* Pb₄Cd₃TeS₂Se₄ (Cm): r2SCAN meta-GGA (remark: doubtful: the cell and its end members may not have kept one structure) energy of mixing from Pb4Cd3S3Se4 and Pb4Cd3Te3Se4 in the Cm structure 0.250 meV/atom